Simulation summary

Al2 Au1 Co1 (P4/mmm, No. 123) by DFT (r2SCAN) -> computed band gap with spin-orbit coupling 0.00 eV
Ag4 F10 Sn1 (I4/m, No. 87) by DFT (r2SCAN) -> states at Fermi level with spin-orbit coupling 0.39 per eV per atom
Ca2MgAu2Ga3 (Cm) by DFT (r2SCAN) -> reflectance (450 nm) 58 %, reflectance (550 nm) 55 %, reflectance (633 nm) 55 %, reflectance (650 nm) 55 %
Se1 Te2 (P63/mmc, No. 194) by r2SCAN+rVV10 -> computed band gap with spin-orbit coupling 0.00 eV
Ba2 Fe1 O6 Rh1 (Fm-3m, No. 225) by r2SCAN+U -> absorption of a small sphere in water (400 to 700 nm) 10 μm²/μm³, absorption of a small sphere in water (700 to 1350 nm) 5.5 μm²/μm³
Co4 P12 Yb1 (Im-3, No. 204) by DFT (r2SCAN) -> volume 13.7 Å³ per atom
B2 S1 V5 (I4/mcm, No. 140) by DFT (r2SCAN) (remark: metallic, and in good metals electrons carry most of the heat) -> bulk over shear modulus 1.31, longitudinal sound speed 9.14 km/s, transverse sound speed 5.62 km/s, mean sound speed 6.20 km/s, Debye temperature 840 K, minimum lattice thermal conductivity 2.4 W/(m K)
SrNiCuZn (R3m) by DFT (r2SCAN) -> formation energy -0.17 eV per atom
Bi1 Ni2 Sn1 (Pmmn, No. 59) by DFT (r2SCAN) -> mean Bader basin volume (Ni) 13.9 Å³, mean Bader basin volume (Sn) 20.4 Å³, mean Bader basin volume (Bi) 23.9 Å³
Br5 Cs2 I1 U1 (I4mm, No. 107) by r2SCAN+U -> field gradient Vzz (Cs) -1.45 ×10²¹ V/m², field gradient's asymmetry (Cs) 0.15, quadrupole coupling size (Cs) 0.121 MHz, highest NQR line (Cs) 0.026 MHz, field gradient Vzz (I) 10.2 ×10²¹ V/m², field gradient's asymmetry (I) 0.02
Mg1 Ni2 O4 (Cm, No. 8) by r2SCAN+U -> bulk over shear modulus 2.67, longitudinal sound speed 7.36 km/s, transverse sound speed 3.68 km/s, mean sound speed 4.13 km/s, Debye temperature 573 K, minimum lattice thermal conductivity 1.8 W/(m K)
P1 V2 (Pnma, No. 62) by DFT (r2SCAN) -> interband ε2 (3 eV) 16, interband ε2 (5 eV) 7.7